Calculated properties

[GGA-PBEsol] Cr₂Rh₅, slab model of the (001) surface, about 10 Å thick ({11-23} on the underlying hexagonal axes): a-axis lattice constant = 4.596 Å, lattice parameter b = 11.62 Å, mean nearest-neighbor separation = 2.487 Å, vertical distance between the top and bottom atoms = 9.296 Å
[GGA-PBEsol] alpha-cristobalite GeO₂ in No. 92, Cd incorporated on the Ge sublattice (CdGe), 6.25% Cd: a-axis lattice constant = 4.964 Å, c lattice constant = 7.301 Å, mean dopant-site bond length (CN = 4) = 2.064 Å, change in average atomic volume = 0.782 %
[r²SCAN] Ag₂ZnSnS₃Te in No. 1, Bi incorporated on the Te sublattice (BiTe), 1 in 5: a-axis lattice constant = 5.649 Å, lattice parameter b = 5.654 Å, c lattice constant = 7.346 Å, mean dopant-site bond length (CN = 4) = 2.835 Å, change in average atomic volume = 0.004 %
[r²SCAN] LiLa₂FeO₆ in No. 148 (remark: not the ground state): a-axis lattice constant = 5.447 Å, c lattice constant = 13.09 Å
[r²SCAN] Zr₃Ga₅ in No. 63, Ti incorporated on the Zr sublattice (TiZr) (9-fold site), 1 in 12: a-axis lattice constant = 8.838 Å, lattice parameter b = 7.075 Å, c lattice constant = 8.978 Å, mean dopant-site bond length (CN = 9) = 2.802 Å, change in average atomic volume = -1.085 %
[r²SCAN] Ti₂Ir₃Rh₃ in No. 187, Ta incorporated on the Ti sublattice (TaTi) (site 2 of 2), 1 in 6: a-axis lattice constant = 5.480 Å, c lattice constant = 4.382 Å, mean dopant-site bond length (CN = 12) = 2.732 Å, change in average atomic volume = 0.601 %
[r²SCAN] Ca₄Ag₂InGa in No. 166, Si incorporated on the Ga sublattice (SiGa), 1 in 4: a-axis lattice constant = 5.251 Å, c lattice constant = 25.73 Å, mean dopant-site bond length (CN = 8) = 3.121 Å, change in average atomic volume = -0.418 %
[r²SCAN] Hf2PtGe2 in C2/m: a-axis lattice constant = 10.01 Å, lattice parameter b = 4.037 Å, c lattice constant = 9.835 Å, cell angle beta (conventional cell) = 117.1 °
[HSE] B₂CS in No. 122: a-axis lattice constant = 4.127 Å, c lattice constant = 8.170 Å, mass per unit volume = 3.136 g/cm3, mean nearest-neighbor separation = 1.719 Å, avg. distance from S to its 4 NNs = 1.944 Å
[HSE] weberite-type Ca₂Sb₂O₇, S incorporated on the O sublattice (SO) (2-fold site), 1 in 28: a-axis lattice constant = 7.471 Å, lattice parameter b = 10.26 Å, c lattice constant = 7.468 Å, mean dopant-site bond length (CN = 2) = 2.345 Å, change in average atomic volume = 2.532 %
[r²SCAN] TaMoTe₄, ultrathin sheet: a-axis lattice constant = 3.382 Å, lattice parameter b = 6.526 Å, vertical distance between the top and bottom atoms = 4.234 Å
[r²SCAN] Pd₃CuGa₂ in No. 15, Ag incorporated on the Cu sublattice (AgCu), 1 in 4: a-axis lattice constant = 7.332 Å, lattice parameter b = 13.26 Å, c lattice constant = 5.155 Å, mean dopant-site bond length (CN = 12) = 2.755 Å, change in average atomic volume = 1.763 %
[r²SCAN] Mg₂AuAg in No. 123, Ca incorporated on the Mg sublattice (CaMg), 1 in 16: a-axis lattice constant = 4.637 Å, c lattice constant = 3.369 Å, mean dopant-site bond length (CN = 8) = 2.974 Å, change in average atomic volume = 2.281 %
[r²SCAN] Sc₂Ir₃Zn in No. 164: a-axis lattice constant = 4.458 Å, c lattice constant = 5.397 Å, mass per unit volume = 13.09 g/cm3, mean nearest-neighbor separation = 2.664 Å, smallest interatomic separation = 2.646 Å
[r²SCAN] Sr2Ir3AuGa4 in C222, Pb substituting for Ga (site 1 of 3), 1 in 12: a-axis lattice constant = 6.309 Å, lattice parameter b = 6.102 Å, c lattice constant = 10.33 Å, mean dopant-site bond length (CN = 4) = 2.689 Å, change in average atomic volume = 2.323 %
[r²SCAN] Cu2HgSiSeTe3 in Cm, Zn substituting for Hg, 1 in 4: a-axis lattice constant = 8.479 Å, lattice parameter b = 8.517 Å, c lattice constant = 7.156 Å, mean dopant-site bond length (CN = 4) = 2.660 Å, change in average atomic volume = -1.360 %